{"formula": "monoclinic SrBaGeSe4", "sg": "Pm", "xc": "r2SCAN meta-GGA", "mean distance from Ba to its 11 nearest neighbours [Å]": 3.562, "mean distance from Sr to its 11 nearest neighbours [Å]": 3.542}